Simulation summary

crystal; system; method; calculated energy band gap [eV]
Mo2 Se3 Te1; freestanding sheet; DFT-PBEsol; 1.40